| Formula | System | Theory | Remark | Result |
|---|---|---|---|---|
| gaseous CH2NHMe⁻ | singlet, anion of: methylaminomethyl radical | ωB97X-D3(BJ) | more diffuse functions might bind the anion more; the ion is at best metastable | CH₂ group charge (Hirshfeld) -0.65 e; NH group charge (Hirshfeld) -0.22 e; CH₃ group charge (Hirshfeld) -0.13 e |
| aqueous cleavage of the Si-O bond of SiH-O at a corner of the cage Si4O6, whose other corners bear H (a cluster model of hydrogen silsesquioxane) by H3PO4 | plus 3 explicit H2O, etchant conc. 1 M, proceeding associatively | PBE0-D3(BJ)/SMD//B3LYP-D4 | this method missed its lab check; in ωB97M-V/SMD it lies below a neighboring minimum, so is no barrier from that side | ΔG of TS1 for Si-O bond formation at 25 °C with respect to the separate reactants 33.2 kJ mol⁻¹ |
| coherent V/TiN(100) film-substrate system, with V strained to the bare substrate | 3-layer film | r2SCAN+rVV10 | - | electron work function 3.82 eV; shortest interfacial bond length to substrate N 1.97 Å; q_Bader per atom (first layer) 0.26 e; magnitude of the Hirshfeld spin moment per top-layer atom 0.95 Bohr magnetons; first moment of the top layer's d-projected DOS relative to EF 0.65 eV |
| Ni(Me-amd)2 adsorbed on Ni(111) | Me-amd: N,N'-dimethylacetamidinate | r2SCAN+rVV10//rev-vdW-DF2 | the same calculation in rev-vdW-DF2 missed its lab check on binding energies | harmonic ΔG_ads at 200 °C, 10 Pa -1.84 eV; harmonic ΔG_ads at 300 °C, 10 Pa -1.43 eV; harmonic ΔG_ads at 400 °C, 10 Pa -1.02 eV |